Computed values

GGA-PBEsol run on MoVN₂ [P-3m1], (0001) plane strained biaxially by -3% finished: lowest optical phonon frequency at Γ (imaginary shown as negative) = 242.3 cm^-1
SevenNet-0 (machine-learned potential) run on RuCoGeSi [Pmn2₁] finished: lowest optical phonon frequency at Γ (imaginary shown as negative) = 78.15 cm^-1
GGA-PBEsol run on half-Heusler PtTiGe, uniaxial strain ε = +1.6% along [001] finished: lowest optical phonon frequency at Γ (imaginary shown as negative) = 195.9 cm^-1
DFT-LDA run on Ga₃P₂As [P3m1] finished: lowest optical phonon frequency at Γ (imaginary shown as negative) = 62.53 cm^-1
GGA-PBE run on α-titanium finished: lowest optical phonon frequency at Γ (imaginary shown as negative) = 132.7 cm^-1
GGA-PBEsol run on L12 InPt₃ finished: lowest optical phonon frequency at Γ (imaginary shown as negative) = 103.2 cm^-1
PET-MAD-S 1.6 (machine-learned potential) run on GeSi₅N₈ [Pm], uniaxial strain ∥ [010]: +3%, transverse dimensions constant finished: lowest optical phonon frequency at Γ (imaginary shown as negative) = 154.0 cm^-1
PET-MAD-S 1.6 (machine-learned potential) run on CuSbS2 [C2/m] finished: lowest optical phonon frequency at Γ (imaginary shown as negative) = -110.9 cm^-1
GGA-PBE run on Hg₂SeTe [P-4m2], uniaxial strain ε = -1.5% along [001] finished: lowest optical phonon frequency at Γ (imaginary shown as negative) = 18.25 cm^-1
MEAM (force field) run on Pd₃Co₅ [P-6m2] finished: lowest optical phonon frequency at Γ (imaginary shown as negative) = 43.51 cm^-1
r²SCAN run on MgScSe2I [I-4m2], at 4.5 GPa finished: lowest optical phonon frequency at Γ (imaginary shown as negative) = 31.50 cm^-1
SevenNet-0 (machine-learned potential) run on Sn₂Si₃Ge₅ [Imm2] finished: lowest optical phonon frequency at Γ (imaginary shown as negative) = 46.16 cm^-1
PET-OMat-S (machine-learned potential) run on HZO [I-4m2] finished: lowest optical phonon frequency at Γ (imaginary shown as negative) = 128.5 cm^-1
GGA-PBEsol run on MoTe2, sheet finished: lowest optical phonon frequency at Γ (imaginary shown as negative) = 118.0 cm^-1
GGA-PBE run on Al2PAs [Pm], +1.6% uniaxial strain along [010], other dimensions held finished: lowest optical phonon frequency at Γ (imaginary shown as negative) = 73.76 cm^-1, orientationally averaged electronic relative permittivity εr,∞ = 8.868, long-wavelength refractive index n∞ averaged over polarisation directions = 2.978
GGA-PBEsol run on galena (lead(II) sulfide), uniaxial strain ε = +2.4% along [001] finished: lowest optical phonon frequency at Γ (imaginary shown as negative) = -30.97 cm^-1